Computed values

rhombohedral Fe1 Pd1 Rh2 (R-3m) was studied in r2SCAN, where its worst-axis resistivity scaling figure of merit ρ0 × λ equals 11.2 ×10⁻¹⁶ Ω m² and its degree of transport spin polarisation equals 14 %.
monoclinic Ag2 F6 La1 (C2/m) was studied in r2SCAN, where its magnetization equals 0.087 T and its spin polarisation at the Fermi level equals -100 %.